Computed values

Task: estimate the HSE06 result for Li3NbS3Se in R3m.
Answer: calculated minimum direct band gap 3.950 eV

Q: What does GGA-PBEsol give for Co3Pd2 in P4/mmm?
A: The isotropic aggregate V_S is 3.096 km s⁻¹ and the elastic-constant Debye temperature T_D is 446.4 K.

Q: What does TASK give for PbTiO3 (PTO) in R3c?
A: The absorption edge at α = 10 μm⁻¹ is 4.056 eV, the optical reflectivity at a wavelength of 589 nm is 18.70 %, the optical constant n at 589 nm is 2.524, the extinction coefficient k at 589 nm is 0.000, the optical constant n at 193 nm is 2.644 and the extinction coefficient k at 193 nm is 1.071.
Experiment gives PbTiO3 (P4mm) a refractive index of 2.668 (ceramic, at 633 nm).

Q: What does HSE12 give for C2H6Zn in P21/c?
A: The calculated bandgap energy is 5.9 eV.

Task: estimate the r²SCAN+rVV10 result for CaRuIn in Pnma.
Answer: E_form -0.1 eV/atom

Task: estimate the MS-PBEl result for CoAu2Ni2 in I4mm.
Answer: density of electronic states g(E) within roughly 0.2 eV on either side of the Fermi level 0.896 states/eV per atom, DOS spin polarization near E_F -63.21 % and maximum site-projected spin moment 1.914 μ_B

Q: What does GGA-PBEsol give for HfCo5 in F-43m?
A: The mean atomic volume is 12 A^3/atom.

Q: What does r²SCAN give for LaTiAl2O6 in P-3m1?
A: The net magnetization is 0.1 Bohr magnetons per atom.

Q: What does r²SCAN give for ordered In0.8Al0.2P0.8Sb0.2 in Imm2 (pressure: 1 GPa)?
A: The median optical transition energy is 4.328 eV.

Task: estimate the HSE06 result for ordered Hf0.75Zr0.25Sb0.5As0.5 in P-3m1 (ordered P-3m1 structure with 20% unlike-atom pairs) (remark: doubtful: it includes the strain energy of another functional's geometry).
Answer: total energy with respect to the P3m1-ordered phase 0.014 meV/atom

Task: estimate the GGA-PBEsol result for PuAl3 in Pm-3m.
Answer: bulk modulus B_0 87 GPa

Q: What does HSE06 give for Nb3RhCo4Ir4 in P2/m (remark: doubtful: the cells may be in different spin or electronic states, so their differences needn't come from the stated change)?
A: The density of electronic states g(E) within roughly 0.4 eV on either side of the Fermi level is 0.337 states/eV per atom.

Q: What does r²SCAN give for Y4AuAsSe2 in P-1?
A: The mean atomic volume is 25 A^3/atom.

Task: estimate the r²SCAN result for ordered HgSnS1.5Te0.5 in Cm.
Answer: mean atomic volume 27 A^3/atom

Q: What does r²SCAN give for CaTiPb2O6 in P4mm (+0.75% biaxial strain in the (001) plane)?
A: The average electron effective mass is 0.35 m_0.

Q: What does r²SCAN+rVV10 give for Cu2Cr3TaS8 in R-3m (remark: not the ground state)?
A: The mean atomic volume is 17 A^3/atom.

Task: estimate the PET-OMat-S (machine-learned potential) result for Cd2SnGeP2Bi2 in C2 (remark: without LO-TO splitting).
Answer: highest phonon wavenumber at q = 0 (without LO–TO splitting) 296 cm-1

Task: estimate the r²SCAN+D3(BJ) result for C18H4F4N4Se4 in P-1 (remark: doubtful).
Answer: average electron effective mass 2.04 m_0

Task: estimate the GGA-PBEsol result for Ni3AgIn4 in P4/mmm (ordered P4/mmm structure with 50% unlike-atom pairs).
Answer: mean atomic volume 16 A^3/atom

Task: estimate the PET-OMat-S (machine-learned potential) result for TiIr2Ge in Fm-3m (remark: without LO-TO splitting).
Answer: highest phonon wavenumber at q = 0 (without LO–TO splitting) 199 cm-1

Q: What does GGA-PBEsol give for Cu2PbGeS2Se2 in C2 (fixed Cu2CdGeS2Se2 cell)?
A: The calculated bandgap energy is 0.5 eV.

Task: estimate the GGA-PBEsol result for Nb2WAl12 in Cm.
Answer: density of electronic states g(E) within roughly 0.4 eV on either side of the Fermi level 0.443 states/eV per atom

Q: What does GGA-PBEsol give for ordered LaBi2O4Br0.5Cl0.5 in I4/mmm?
A: The elastic stiffness coefficient c33 is 80.72 GPa, the elastic stiffness coefficient c44 is 19.40 GPa, the Hill-averaged Poisson ratio is 0.287, the polycrystalline longitudinal sound velocity is 3.801 km s⁻¹, the isotropic aggregate V_S is 2.079 km s⁻¹ and the elastic-constant Debye temperature T_D is 264.7 K.

Task: estimate the r²SCAN result for AgAuGa2Se4 in I-4 (uniaxially strained by +1.5% along [100]).
Answer: E_strain 0.636 meV/atom and σ (uniaxial, tension positive) 0.567 GPa

Task: estimate the MACE-MPA-0 (machine-learned potential) result for ordered La2GeS0.5Se0.5 in Imma (ordered Imma structure with 62% unlike-atom pairs).
Answer: shear modulus (VRH average) 31.25 GPa, polycrystalline Young's modulus (Hill) 80.04 GPa, highest zone-center phonon frequency of the computed cell 195.7 cm-1, total energy with respect to the P2/m-ordered phase -13.36 meV/atom, Hill-averaged Poisson ratio 0.281 and polycrystalline longitudinal sound velocity 4.203 km s⁻¹

Q: What does HSE06 give for Fe3Pt2Ni in C2/m?
A: The E_form is -0.4 eV/atom.

Task: estimate the GGA-PBEsol result for Sr3Ca3HfO8 in C2/m (+2% uniaxial strain along [001]).
Answer: average electron effective mass 0.67 m_0

Task: estimate the WC result for U3O8 (triuranium octaoxide) in Cmmm (remark: doubtful).
Answer: density of electronic states g(E) within roughly 0.4 eV on either side of the Fermi level 0.824 states/eV per atom and DOS spin polarization near E_F 70.94 %

Task: estimate the r²SCAN result for Al3CoNi in P3m1 (fixed Al3NiPt cell).
Answer: average nearest-neighbour interatomic distance 2.477 Å and average distance from the Co site to its 11 nearest neighbors 2.595 Å

Task: estimate the LDA result for SnReS2Se2 in C2/m.
Answer: net magnetization 0.1 Bohr magnetons per atom

Q: What does DD-RSH-CAM give for WMoTe4 in Amm2?
A: The calculated minimum direct band gap is 1.433 eV.

Q: What does MACE-MPA-0 (machine-learned potential) give for Pd2Sn3 in P-3m1?
A: The shear modulus (VRH average) is 13.37 GPa, the polycrystalline Young's modulus (Hill) is 37.81 GPa, the elastic stiffness coefficient c11 is 89.50 GPa, the elastic stiffness coefficient c12 is 66.30 GPa, the elastic stiffness coefficient c13 is 66.96 GPa and the elastic stiffness coefficient c33 is 83.50 GPa.